Calculated properties

KTlSe3 in Cmc21, (110) face, 12.0 Å thick film by r²SCAN -> calculated bandgap energy 1.0 eV